First-principles data

| Compound | Space group | Case | Theory | Remark | Result |
|---|---|---|---|---|---|
| AgBi2S3Cl | P21/m, No. 11 | (010) slab, 9.9 Å thick film | PBEsol+D3(BJ) | - | ionization potential 5.23 eV |
| Hg3Zn3S4Se2 | Pmm2 | Li substituting for Zn (site 3 of 3), 1 in 6 | r²SCAN+rVV10 | - | substitution energy E_sub 0.16 eV |
| HfSnS2Se2 | P-3m1 | Ga substituting for Sn, 1 in 4 | SevenNet-l3i5+D3(BJ) (machine-learned potential) | - | substitution energy E_sub 0.21 eV |
| Ir3InAl2 | P4/mmm, No. 123 | neutral interstitial N atom (N(i)), vs. pure elements, 24 atoms/cell | SevenNet-0 (machine-learned potential) | - | formation energy 2.63 eV |
| Sb2SnTe5 | P1, No. 1 | - | HSE06+D3 | - | cell volume per atom 39.8 Å³/atom |
| Hf2FePdCu2Al2 | Pmm2, No. 25 | neutral Cu on the Hf site (Cu(Hf)), 32-atom simulation cell | r2SCAN meta-GGA | - | near-Fermi-level density of states (DOS, window half-width ≈ 0.4 eV) 0.431 states/eV per atom; M_tot per cell 0.000 μB; highest spin moment of any atom 2.291 μB |
| In4Ga4Se5Te3 | Pm, No. 6 | neutral Te on the Se site (Te(Se)) (site 2 of 5), 32-atom simulation cell | r²SCAN+D3(BJ) | - | average outward relaxation of the first-neighbor shell around the defect 0.068 Å; largest atomic shift in the host crystal 0.108 Å |
| Ni3AuO | Pm-3m, No. 221 | neutral Ni on the Au site (Ni(Au)), vs. pure elements, 35 atoms/cell | r²SCAN+rVV10 | - | formation energy 0.79 eV |
| HfPo | P63/mmc | - | DFT (PBEsol) | - | near-Fermi-level density of states (DOS, window half-width ≈ 0.4 eV) 0.406 states/eV per atom |
| Fe4Si3Ge5 | C2, No. 5 | - | AM05 | doubtful: it includes the strain energy of another functional's geometry | mixing energy relative to FeGe2 and FeSi2 in the P42/mnm structure 16.43 meV/atom |
| BaRh2In | P63/mmc, No. 194 | (10-10) slab, 12.0 Å thick film | r2SCAN meta-GGA | - | near-Fermi-level density of states (DOS, window half-width ≈ 0.2 eV) 0.565 states/eV per atom |
| CdHgTe2 | P3m1 | Mg substituting for Hg, 1 in 9 | r2SCAN meta-GGA | - | length of lattice vector a 4.632 Å; c lattice constant 7.600 Å; ⟨d⟩ from the doped site to its 4 NNs 2.805 Å; lattice volume change on a per-atom basis -0.274 % |
| Ti5N2 | P-1, No. 2 | neutral Ti vacancy defect (Vac(Ti)) (site 2 of 3), 28-atom simulation cell | r2SCAN meta-GGA | - | near-Fermi-level density of states (DOS, window half-width ≈ 0.4 eV) 0.699 states/eV per atom |
| BaCuBi | I41md, No. 109 | (110) slab, 6.6 Å thick film | HSE06 hybrid DFT | - | ionization potential 3.69 eV |
| Pd2NiF8 | C2/m, No. 12 | (100) slab, 4.5 Å thick film | LDA+SOC | not the ground state; doubtful | net magnetic moment μ 0.08 μB per atom |
| NbRh2Zn | I4/mmm, No. 139 | - | r²SCAN+D3(BJ)-ATM | - | formation enthalpy -0.59 eV/atom |